formula	space group	case	functional	remark	static dielectric constant
orthorhombic TlNbO4	Pnc2	in the InNbO4 lattice	r²SCAN	-	28
cubic Ca3AsBr3	Pm-3m	-	LDA	-	11
cubic SrCa3O4	Pm-3m	+3% equibiaxial strain in (001)	r²SCAN+D3(BJ)-ATM	-	27
rhombohedral Cd2Pb2SnS5	R3m	-	GGA-PBEsol	doubtful	84